According to HSE06, monoclinic Hf2Ti2Ni4Si3Ge (Cm, monoclinic) has an alloy formation enthalpy from the R3m parent compounds HfTiNi2Si2 and HfTiNi2Ge2 of 3.665 meV atom⁻¹.